Calculated properties

Compound  System  Functional  Remark  Bader charge of N (ground state) [e]  Bader charge of N (with the core hole, counting its charge) [e]
NH2/NH-terminated β-Si3N4(0001) with 6.0 NH2 nm⁻² and 6.0 NH nm⁻²  surface N atom (bonded to 2 H and Si, and to Co of the adsorbate; donating an H bond to N; level with the adsorbate-free surface's top heavy atom) beside the adsorbed product of the step Co(CO)3(NO) → Co(CO)2(NO)* + CO, surface concentration Γ = 0.67 nm⁻²  r²SCAN on r²SCAN+rVV10 geometries  the product may have lower forms  -1.56  -1.45